First-principles data

Nb substituting for Hf (next to 12 Al, 1 Hf and 3 Ti) in Hf3TiAl8 in R3m (1 in 12) was studied in DFT-PBEsol, where its D(E) averaged from about 0.4 eV below to about 0.4 eV above E_F equals 0.445 states/eV per atom.
MgCu6Al in P-6m2, no. 187 was studied in DFT-PBEsol, where its D(E) averaged from about 0.4 eV below to about 0.4 eV above E_F equals 0.297 states/eV per atom.